Calculated properties

When a surface Hf atom (bonded to 6 O, and to N of the adsorbate; 1.4 Å below the adsorbate-free surface's top heavy atom) beside intact adsorbed Ta(NMe2)5 on amorphous HfO2 with 6.7 OH groups/nm² (surface concentration Γ = 0.84 nm⁻²) is calculated with PBEsol ΔSCF on r2SCAN+rVV10 geometries (remark: its lab check passed, but had no case like this; one small patch, and a learned potential made the glass; its calibration, in a metal, may not carry over; a bond of the surface opens; less sure for a transition metal in a compound), the EB(Hf 4f7/2) (adsorbate-free surface E_vac = 0, calibrated to one experimental line) is 20.64 eV.